{"compound": "amorphous In-Ga oxide (In:Ga = 1:5)", "system": "In atom (bonded to 5 O at 2.04 to 2.23 Å), defect-free, quenched sample 5", "method": "HSE06 on r²SCAN geometries", "remark": "such values missed their lab check, which had only other elements; a learned potential made the glass", "¹¹⁵In quadrupolar coupling constant C_Q [MHz]": 333}
{"compound": "amorphous In-Ga-Zn oxide (In:Ga:Zn = 4:1:1)", "system": "In atom (bonded to 5 O at 2.05 to 2.19 Å) (the higher in coupling of 2 such), defect-free, quenched sample 5", "method": "r2SCAN", "remark": "such values missed their lab check, which had only other elements; a learned potential made the glass", "¹¹⁵In quadrupolar coupling constant C_Q [MHz]": 248, "quadrupole asymmetry parameter η": 0.11}